Computed values

monoclinic CsLiCuAgBr4 [C2, monoclinic] by PBE0 => bulk modulus 8 GPa
SrCaO2 [P4/mmm] by DSH => calculated smallest direct gap 6.490 eV